Simulation summary

Crystal	Space group	System	Method	IP [eV]
Ag2GeS2Se(100)	Cmc21	5.9 Å thick film	r2SCAN+D3(BJ)	5.84